Simulation summary

With HSE06, we obtain for Al2Si7C7N2 (P3m1) a complexity factor of the electrons in HSE06 of 4, an electron mass in HSE06, in the lightest direction of 0.31 mₑ, an electron mass in HSE06, in the heaviest direction of 3.45 mₑ, a least vertical distance from the electrons' band to the next, near its edge, in HSE06 of 0.87 eV, an assured complexity factor of the electrons in HSE06 of 4 and an assured density-of-states mass of the electrons in HSE06 of 1.12 mₑ.

With HSE06, we obtain for TmGaF6 (Fm-3m, No. 225) (remark: without spin-orbit coupling) a complexity factor of the electrons in HSE06 of 1, an electron mass in HSE06, in the lightest direction of 0.57 mₑ, an electron mass in HSE06, in the heaviest direction of 0.57 mₑ, a least vertical distance from the electrons' band to the next, near its edge, in HSE06 of 2.54 eV, an assured complexity factor of the electrons in HSE06 of 1 and an assured density-of-states mass of the electrons in HSE06 of 0.57 mₑ.

With HSE06, we obtain for ZnSi7P2 (P-4m2, No. 115) a complexity factor of the electrons in HSE06 of 1.8, an electron mass in HSE06, in the lightest direction of 0.23 mₑ, an electron mass in HSE06, in the heaviest direction of 4.69 mₑ, a least vertical distance from the electrons' band to the next, near its edge, in HSE06 of 0.05 eV, an assured complexity factor of the electrons in HSE06 of 1.7 and an assured density-of-states mass of the electrons in HSE06 of 0.46 mₑ.

With HSE06, we obtain for CuCdAlTe3 (Cm, No. 8) a complexity factor of the electrons in HSE06 of 0.9, an electron mass in HSE06, in the lightest direction of 0.12 mₑ, an electron mass in HSE06, in the heaviest direction of 0.19 mₑ, a least vertical distance from the electrons' band to the next, near its edge, in HSE06 of 0.83 eV, an assured complexity factor of the electrons in HSE06 of 0.9 and an assured density-of-states mass of the electrons in HSE06 of 0.14 mₑ.

With HSE06, we obtain for B3 BeTe a complexity factor of the electrons in HSE06 of 4.5, an electron mass in HSE06, in the lightest direction of 0.37 mₑ, an electron mass in HSE06, in the heaviest direction of 0.37 mₑ, a least vertical distance from the electrons' band to the next, near its edge, in HSE06 of 0.68 eV, an assured complexity factor of the electrons in HSE06 of 4.5 and an assured density-of-states mass of the electrons in HSE06 of 1.01 mₑ.

With HSE06, we obtain for YZnAsO (R-3m, No. 166) a complexity factor of the electrons in HSE06 of 1.1, an electron mass in HSE06, in the lightest direction of 0.27 mₑ, an electron mass in HSE06, in the heaviest direction of 0.50 mₑ, a least vertical distance from the electrons' band to the next, near its edge, in HSE06 of 0.69 eV, an assured complexity factor of the electrons in HSE06 of 1 and an assured density-of-states mass of the electrons in HSE06 of 0.38 mₑ.

With HSE06, we obtain for GeSi (Pnma, No. 62) a complexity factor of the electrons in HSE06 of 2.7, an electron mass in HSE06, in the lightest direction of 0.13 mₑ, an electron mass in HSE06, in the heaviest direction of 0.50 mₑ, a least vertical distance from the electrons' band to the next, near its edge, in HSE06 of 0.00 eV, an assured complexity factor of the electrons in HSE06 of 1.9 and an assured density-of-states mass of the electrons in HSE06 of 0.37 mₑ.

Calculations on tellurobismuthite (Bi2Te3) with HSE06 yield a complexity factor of the electrons in HSE06 of 3.2, an electron mass in HSE06, in the lightest direction of 0.11 mₑ, an electron mass in HSE06, in the heaviest direction of 1.33 mₑ, a least vertical distance from the electrons' band to the next, near its edge, in HSE06 of 0.72 eV, an assured complexity factor of the electrons in HSE06 of 3.2 and an assured density-of-states mass of the electrons in HSE06 of 0.35 mₑ.

With HSE06, we obtain for NaBiSe2 (R-3m, No. 166) a complexity factor of the electrons in HSE06 of 1.4, an electron mass in HSE06, in the lightest direction of 0.17 mₑ, an electron mass in HSE06, in the heaviest direction of 1.19 mₑ, a least vertical distance from the electrons' band to the next, near its edge, in HSE06 of 1.72 eV, an assured complexity factor of the electrons in HSE06 of 1.4 and an assured density-of-states mass of the electrons in HSE06 of 0.29 mₑ.

Calculations on α-Sb2O3 with HSE06 yield a complexity factor of the electrons in HSE06 of 1.9, an electron mass in HSE06, in the lightest direction of 0.62 mₑ, an electron mass in HSE06, in the heaviest direction of 0.62 mₑ, a least vertical distance from the electrons' band to the next, near its edge, in HSE06 of 0.00 eV, an assured complexity factor of the electrons in HSE06 of 1.9 and an assured density-of-states mass of the electrons in HSE06 of 0.95 mₑ.

With HSE06, we obtain for Be4SiAs2Se3 (I-4m2, No. 119) a complexity factor of the electrons in HSE06 of 2, an electron mass in HSE06, in the lightest direction of 0.23 mₑ, an electron mass in HSE06, in the heaviest direction of 7.14 mₑ, a least vertical distance from the electrons' band to the next, near its edge, in HSE06 of 0.36 eV, an assured complexity factor of the electrons in HSE06 of 2 and an assured density-of-states mass of the electrons in HSE06 of 0.54 mₑ.

With HSE06, we obtain for Be3SiAs2Se2 (P-4m2) a complexity factor of the electrons in HSE06 of 2.3, an electron mass in HSE06, in the lightest direction of 0.23 mₑ, an electron mass in HSE06, in the heaviest direction of 4.81 mₑ, a least vertical distance from the electrons' band to the next, near its edge, in HSE06 of 0.44 eV, an assured complexity factor of the electrons in HSE06 of 2.3 and an assured density-of-states mass of the electrons in HSE06 of 0.59 mₑ.

With HSE06, we obtain for CuSiPS (R3m) a complexity factor of the electrons in HSE06 of 8.3, an electron mass in HSE06, in the lightest direction of 0.24 mₑ, an electron mass in HSE06, in the heaviest direction of 2.07 mₑ, a least vertical distance from the electrons' band to the next, near its edge, in HSE06 of 0.78 eV, an assured complexity factor of the electrons in HSE06 of 8.3 and an assured density-of-states mass of the electrons in HSE06 of 1.41 mₑ.

With HSE06, we obtain for ZnInNS (R3m) a complexity factor of the electrons in HSE06 of 0.9, an electron mass in HSE06, in the lightest direction of 0.12 mₑ, an electron mass in HSE06, in the heaviest direction of 0.13 mₑ, an assured complexity factor of the electrons in HSE06 of 0.9, an assured density-of-states mass of the electrons in HSE06 of 0.12 mₑ and a least vertical distance from the electrons' band to the next, near its edge, in HSE06, up to 5 eV of 4.16 eV.

With HSE06, we obtain for 2H-MoSe2 (P63/mmc, No. 194) a complexity factor of the electrons in HSE06 of 5.8, an electron mass in HSE06, in the lightest direction of 0.50 mₑ, an electron mass in HSE06, in the heaviest direction of 0.58 mₑ, a least vertical distance from the electrons' band to the next, near its edge, in HSE06 of 0.62 eV, an assured complexity factor of the electrons in HSE06 of 5.8 and an assured density-of-states mass of the electrons in HSE06 of 1.79 mₑ.

Calculations on ZrTeSe2 (P21/c, No. 14) with HSE06 yield a complexity factor of the electrons in HSE06 of 18.7, an electron mass in HSE06, in the lightest direction of 0.10 mₑ, an electron mass in HSE06, in the heaviest direction of 10.23 mₑ, a least vertical distance from the electrons' band to the next, near its edge, in HSE06 of 0.00 eV, an assured complexity factor of the electrons in HSE06 of 18.7 and an assured density-of-states mass of the electrons in HSE06 of 2.00 mₑ.

Calculations on Ca3HfSn2N6 (P-3m1) with HSE06 yield a complexity factor of the electrons in HSE06 of 5.4, an electron mass in HSE06, in the lightest direction of 0.43 mₑ, an electron mass in HSE06, in the heaviest direction of 8.11 mₑ, a least vertical distance from the electrons' band to the next, near its edge, in HSE06 of 1.77 eV, an assured complexity factor of the electrons in HSE06 of 5.4 and an assured density-of-states mass of the electrons in HSE06 of 1.94 mₑ.

With HSE06, we obtain for ZnAlAsSe (P3m1, No. 156) a complexity factor of the electrons in HSE06 of 1, an electron mass in HSE06, in the lightest direction of 0.14 mₑ, an electron mass in HSE06, in the heaviest direction of 0.18 mₑ, a least vertical distance from the electrons' band to the next, near its edge, in HSE06 of 0.67 eV, an assured complexity factor of the electrons in HSE06 of 1 and an assured density-of-states mass of the electrons in HSE06 of 0.16 mₑ.

With HSE06, we obtain for ZnGaON (P3m1, No. 156) a complexity factor of the electrons in HSE06 of 1, an electron mass in HSE06, in the lightest direction of 0.21 mₑ, an electron mass in HSE06, in the heaviest direction of 0.24 mₑ, an assured complexity factor of the electrons in HSE06 of 1, an assured density-of-states mass of the electrons in HSE06 of 0.22 mₑ and a least vertical distance from the electrons' band to the next, near its edge, in HSE06, up to 5 eV of 3.63 eV.

With HSE06, we obtain for TiS3 (P21/m, No. 11) a complexity factor of the electrons in HSE06 of 1.6, an electron mass in HSE06, in the lightest direction of 0.37 mₑ, an electron mass in HSE06, in the heaviest direction of 2.95 mₑ, a least vertical distance from the electrons' band to the next, near its edge, in HSE06 of 0.43 eV, an assured complexity factor of the electrons in HSE06 of 1.6 and an assured density-of-states mass of the electrons in HSE06 of 1.12 mₑ.

With HSE06, we obtain for Si6As8Se3 (P31m) a complexity factor of the electrons in HSE06 of 17.8, an electron mass in HSE06, in the lightest direction of 0.26 mₑ, an electron mass in HSE06, in the heaviest direction of 2.02 mₑ, a least vertical distance from the electrons' band to the next, near its edge, in HSE06 of 0.01 eV, an assured complexity factor of the electrons in HSE06 of 10.9 and an assured density-of-states mass of the electrons in HSE06 of 1.88 mₑ.

Calculations on Ba3Si4P6 (P21/m, No. 11) with HSE06 yield a complexity factor of the electrons in HSE06 of 2, an electron mass in HSE06, in the lightest direction of 0.17 mₑ, an electron mass in HSE06, in the heaviest direction of 1.55 mₑ, a least vertical distance from the electrons' band to the next, near its edge, in HSE06 of 0.44 eV, an assured complexity factor of the electrons in HSE06 of 2 and an assured density-of-states mass of the electrons in HSE06 of 0.67 mₑ.

Calculations on SrAs2O6 (P-31m, No. 162) with HSE06 yield a complexity factor of the electrons in HSE06 of 1, an electron mass in HSE06, in the lightest direction of 0.42 mₑ, an electron mass in HSE06, in the heaviest direction of 0.61 mₑ, a least vertical distance from the electrons' band to the next, near its edge, in HSE06 of 1.85 eV, an assured complexity factor of the electrons in HSE06 of 1 and an assured density-of-states mass of the electrons in HSE06 of 0.46 mₑ.

With HSE06, we obtain for SrHgO2 (R-3m, No. 166) a complexity factor of the electrons in HSE06 of 5.8, an electron mass in HSE06, in the lightest direction of 0.62 mₑ, an electron mass in HSE06, in the heaviest direction of 1.64 mₑ, a least vertical distance from the electrons' band to the next, near its edge, in HSE06 of 2.24 eV, an assured complexity factor of the electrons in HSE06 of 1.2 and an assured density-of-states mass of the electrons in HSE06 of 0.74 mₑ.